First-principles data

Task: estimate the HSE06+D3 result for CdLiI3 in C2/m, no. 12.
Answer: a-axis length 14.67 angstrom, unit-cell parameter b 4.330 angstrom, cell length c 12.00 angstrom, ρ 4.370 g cm⁻³, mean NN distance 2.805 angstrom and β (conventional cell) 93.93 °

Task: estimate the HISS+SOC result for GaCuAu4(100) in Cmmm, no. 65 (8.3 Å film) (remark: doubtful: it includes the strain energy of another functional's geometry).
Answer: specific surface energy 1.02 J/m2

Task: estimate the MS-B86bl result for a neutral Mg vacancy (site 2 of 3) in SrMg6Al2 in P4/mmm (72-atom cell).
Answer: DOS within ~0.4 eV of E_F 0.451 states/eV per atom

Task: estimate the PBEsol+DMFT result for Co at the Fe position (site 3 of 3) in Ga3Fe5 in Cmmm, no. 65 (1 in 20).
Answer: largest long-lived d-shell local moment in the paramagnetic state 2.061 μ_B and largest instantaneous d-shell moment m_inst 2.448 μ_B

Task: estimate the rev-vdW-DF2 result for Hf at the Zr position in GaCuZr in F-43m, no. 216 (1 in 8).
Answer: DOS within ~0.4 eV of E_F 0.238 states/eV per atom

Q: What does PET-OMat-S (machine-learned potential) give for the (101) surface of Ca5Zn4Ga in P4/mmm (14.2 Å film)?
A: The specific surface energy is 0.71 J/m2.

Q: What does r2SCAN meta-GGA give for Hf at the Sc position in Ga3Ir2Sc3 in P31m, no. 157 (1 in 9)?
A: The DOS within ~0.4 eV of E_F is 0.538 states/eV per atom.

Q: What does SevenNet-0 (machine-learned potential) give for RuCo3Sc4C8 in I-42m, no. 121?
A: The mean atomic volume is 10.6 A^3/atom.

Q: What does r2SCAN meta-GGA give for a neutral Nb vacancy defect (site 3 of 3) in AlNb6HfC4 in P-6m2, no. 187 (48-atom cell)?
A: The DOS within ~0.4 eV of E_F is 0.464 states/eV per atom.

Task: estimate the HISS result for a neutral Al interstitial in Al8CoSc2 in P4/mmm, no. 123 (33-atom cell).
Answer: DOS within ~0.4 eV of E_F 0.273 states/eV per atom

Task: estimate the SevenNet-l3i5 (machine-learned potential) result for HfSnSi2O7 in C2, no. 5.
Answer: bulk elastic modulus 122 GPa

Q: What does SevenNet-l3i5 (machine-learned potential) give for B2 InLa?
A: The mean atomic volume is 31.1 A^3/atom.

Task: estimate the r2SCAN meta-GGA result for Cd at the In position in GaInSc3N5 in Imm2, no. 44 (1 in 5).
Answer: a-axis length 3.165 angstrom, unit-cell parameter b 4.523 angstrom, cell length c 15.80 angstrom, ⟨d_NN⟩ (dopant site, 6-fold coordination) 2.373 angstrom and atomic volume change ΔΩ/Ω_0 0.240 %

Q: What does GGA-PBEsol give for LiAgF2 in P4/mmm?
A: The mean atomic volume is 12.9 A^3/atom.

Task: estimate the AM05 result for InAg8Au2(001) in C2/m, no. 12 (18.7 Å film).
Answer: DOS within ~0.2 eV of E_F 0.268 states/eV per atom

Q: What does r2SCAN meta-GGA give for a neutral Sn vacancy (site 1 of 3) in Ni2Au3CuSn6 in P-3m1 (36-atom cell)?
A: The average nearest-neighbor outward relaxation at the defect site is -0.034 angstrom and the largest displacement magnitude among host-lattice atoms is 0.073 angstrom.